Simulation summary

Crystal & Symmetry & System & Theory & Structural energy difference relative to the P3̄m1 form [meV/atom] \\
\hline
La₂O₃ & P6/mmm, no. 191 & initial symmetry P6̄2m & PBE & 209.0 \\